| Compound | Space group | System | Method | ΔE$_{f}$ [eV/atom] | expt. |
|---|---|---|---|---|---|
| RhSbS4 | I41md | - | r²SCAN | -0.14 | - |
| Cs-K-Au compound Cs$_{4}$KAu$_{5}$ | R$\bar{3}$m, #166 | - | PBE | -0.30 | - |
| HfN$_{2}$O$_{4}$Ta$_{2}$ | C2/c, #15 | - | PBE | -2.38 | - |
| MgScTi$_{2}$O$_{6}$ (magnesium scandium titanium oxide) | R3, #146 | - | r2SCAN+rVV10 | -3.39 | - |
| Cu2CrCl5 | Cm | - | PBE | -0.78 | - |
| B$_{6}$CuSi | C2/m, #12 | - | r2SCAN+rVV10 | 0.07 | - |
| KV$_{2}$S$_{4}$ (potassium vanadium sulfide) | P2/m, #10 | - | r2SCAN+rVV10 | -1.24 | - |
| MoPtAl6 | P4/nmm | - | r²SCAN | -0.23 | - |
| Bi$_{6}$O$_{7}$Se$_{2}$ | C2, #5 | - | r2SCAN+D4 | -1.10 | - |
| Zr-W-Zn compound ZrWZn | P$\bar{4}$m2, #115 | - | PBE | -0.11 | - |
| LaIrF$_{6}$ (lanthanum iridium fluoride) | R$\bar{3}$m, #166 | - | r²SCAN | -2.96 | - |
| Ag2Ba9Se8 | R-3m | no spin | PBE | -1.78 | - |
| Ni$_{2}$Fe$_{5}$OsO$_{12}$ (nickel iron osmium oxide) | R32, #155 | - | r2SCAN+U | -1.49 | - |
| LaCrO4 | I41/amd | - | PBE | -2.65 | - |
| UBeSi (uranium beryllium silicide) | P6$_{3}$/mmc, #194 | treated as non-magnetic | r²SCAN | -0.17 | - |
| MnRu$_{3}$P$_{2}$ (manganese ruthenium phosphide) | Pmn2$_{1}$, #31 | - | LDA | -0.51 | - |
| F$_{4}$KMoN$_{2}$ | Cm, #8 | - | r2SCAN+U | -1.97 | - |
| Cs-K-Tl-Ga compound CsKTlGa$_{2}$ | I4/mmm, #139 | - | r²SCAN | -0.19 | - |
| GeI$_{2}$Y$_{2}$ | R$\bar{3}$m, #166 | - | r2SCAN+rVV10 | -1.45 | - |
| BrIZr | R$\bar{3}$m, #166 | - | r2SCAN+rVV10 | -1.24 | - |
| Ba$_{2}$FeO$_{6}$Si | P2$_{1}$, #4 | - | r²SCAN | -2.67 | - |
| GeH4 | P-43m | - | r2SCAN+D4 | 0.10 | - |
| La-Pt-Cd compound LaPtCd$_{2}$ | Cmcm, #63 | - | r²SCAN | -0.76 | - |
| witherite (BaCO3) | Pnma | - | r2SCAN+rVV10 | -2.50 | formation enthalpy = -1213 kJ/mol (witherite) |